Simulation summary

Formula  Symmetry  Case  Theory  Remark  Result
CdZnCl4  C2/m  -  PBEsol+D3(BJ)  -  enthalpy of formation -1.24 eV per atom
TaVC  P3m1  (11-20) surface, 6.0 Å film  GGA-PBEsol  -  surface energy per unit area 3.72 J/m2
MoSi2C3  No. 44  -  SevenNet-l3i5 (machine-learned potential)  -  frequency of the lowest Γ-point optical mode (negative values denote imaginary frequencies) 138.4 cm-1
Au6CdZrS6  No. 146  -  WC  -  enthalpy of formation -0.28 eV per atom
HfTiS2Se2  No. 10  As_Se, dopant: As, 25%  DFT-LDA  -  average DOS within approximately ±0.4 eV of the Fermi level 0.311 states/eV per atom
(11-20)-oriented GaAl2P3 surface  No. 156  film thickness 3.8 Å  HSE06@PBE  -  calculated lowest direct bandgap 3.061 eV
antifluorite Mg2Sn  -  neutral Sn_Mg, 24-atom simulation cell  GGA-PBEsol  -  average DOS within approximately ±0.4 eV of the Fermi level 0.161 states/eV per atom
CdNiTiTe4  -  neutral Cd_Te (next to 3 Ni and 3 Ti) in a sheet, relative to the pure elements, supercell of 28 atoms  PET-OMat-S (machine-learned potential)  -  E_form 1.12 eV
BiSbSTe2  No. 160  -  r²SCAN+rVV10  -  electron effective mass m* 0.10 m_e
Sb2SeTe2  R-3m  sheet, 1 layer  r²SCAN+rVV10  doubtful  E_vac − E_VBM 5.04 eV
trigonal GeSb4Te7  -  neutral V_Te (site 2 of 4), 36-atom simulation cell  rev-vdW-DF2  -  average outward breathing displacement of the defect's nearest neighbours -0.190 Å; displacement d_max of the most displaced host atom 0.198 Å
CdAl2S4  No. 141  Si_Al, 1-in-8 replacement  rSCAN  doubtful: it includes the strain energy of another functional's geometry  substitution energy E_sub 3.06 eV
Au3Ag  No. 166  neutral V_Au (site 1 of 4), 32-atom cell, Au-rich growth conditions  GGA-PBEsol  -  E_form 0.53 eV
AuAlTe2  R3m  (11-20) surface, 8.9 Å film  revPBE+D3(BJ)  -  calculated band gap 1.39 eV
scheelite LaNbO4  -  Ba_La, 1-in-4 replacement  GGA-PBEsol  -  total magnetization of the cell 0.995 μB; maximum spin magnetic moment on a single atom 0.087 μB
ferruccite (NaBF4)  No. 63  (001) slab, film thickness 6.9 Å  HSE06@PBE  -  E_vac − E_VBM 11.10 eV